First-principles data

Q: What does OFR2 give for Ta12Ir3Rh [Fm-3] (remark: doubtful: it includes the strain energy of another functional's geometry)?
A: The formation enthalpy is -0.4 eV per atom.

Q: What does r²SCAN give for Cr incorporated on the Co sublattice (Cr(Co)) in Heusler MnCo2Si [Fm-3m] (1 out of 16) (remark: doubtful)?
A: The ΔE_sub is 0.5 eV.